DFT results

With r2SCAN, we obtain for interstitial H (charge +1) in amorphous In-Ga-Zn-O (In:Ga:Zn = 2:1:3) (remark: not checked against measurements; a learned potential made the glass; with the core hole its sign may differ; some sites include a lasting rearrangement of the glass) a 1σ scatter of initial-state O 1s core-level binding-energy shifts over 29 sites, each averaged over the O (excluding hydroxyl O) within 4 Å of the defect, with respect to the same atoms in the defect-free structure of 0.07 eV.